Simulation summary

| Crystal | Space group | System | Functional | Binding energy below the Fermi energy [eV] | BE shift [eV] | Initial-state contribution to the core-level shift [eV] | Final-state contribution to the CLS [eV] |
|---|---|---|---|---|---|---|---|
| N3OTi4 | Pm-3m | Ti 2p core level, reference: titanium, in space group 194 | DFT (r2SCAN) | 454.67 | 0.87 | 1.09 | -0.22 |
| Ti7NbN8 | Fm-3m | Ti 2p core level, reference: titanium, in space group 194 | DFT (r2SCAN) | 454.80 | 1.00 | 1.10 | -0.10 |
| GeSi7Ti4 | I212121 | Si 2p core level, reference: silicon, in space group 227 | DFT (r2SCAN) | 98.80 | 0.01 | 0.39 | -0.38 |
| FeB-type SiTi | Pnma | Si 2p core level, reference: silicon, in space group 227 | DFT (r2SCAN) | 98.67 | -0.12 | 0.10 | -0.22 |
| B3Ru2 | P63/mmc | B 1s core level, reference: ZrB2, in space group 191 | DFT (r2SCAN) | 188.25 | 0.35 | 0.57 | -0.21 |
| delafossite CoO2Pd | R-3m | O 1s core level, reference: IrO2, in space group 136 | DFT (r2SCAN) | 530.20 | 0.20 | -0.09 | 0.29 |
| Ge5Pr2Ru3 | P4/mnc | Ru 3d core level, reference: ruthenium, in space group 194 | DFT (r2SCAN) | 279.33 | -0.67 | -0.83 | 0.16 |
| rutile NbO2 | P42/mnm | Nb 3d core level, reference: niobium, in space group 229 | DFT (r2SCAN) | 204.79 | 2.49 | 2.82 | -0.33 |
| L21 AlCo2Mn | - | Co 2p core level, reference: CoTe2, in space group 164 | DFT (r2SCAN) | 777.88 | -0.18 | -0.13 | -0.05 |
| NiTiTe2 | Pmna | Te 3d core level, reference: NiTe2, in space group 164 | DFT (r2SCAN) | 572.61 | -0.01 | -0.57 | 0.55 |
| CHf6O | P-31c | O 1s core level, reference: IrO2, in space group 136 | DFT (r2SCAN) | 531.78 | 1.78 | 1.20 | 0.58 |
| Ca7Ni4Sn13 | P4/m | Sn 3d core level, reference: white tin, in space group 141 | DFT (r2SCAN) | 484.67 | -0.23 | -0.29 | 0.06 |
| BNi | Cmcm | B 1s core level, reference: ZrB2, in space group 191 | DFT (r2SCAN) | 188.31 | 0.41 | 0.73 | -0.32 |
| orthorhombic Ni2Si | - | Ni 2p core level, reference: NiAl, in space group 221 | DFT (r2SCAN) | 852.95 | 0.15 | 0.21 | -0.06 |
| La3Au7Ge4 | C2/m | Au 4f core level, reference: gold, in space group 225 | DFT (r2SCAN) | 84.46 | 0.46 | 0.48 | -0.02 |
| Sr5Pt2Ag | I4/mcm | Ag 3d core level, reference: silver, in space group 225 | DFT (r2SCAN) | 368.40 | 0.10 | 0.18 | -0.08 |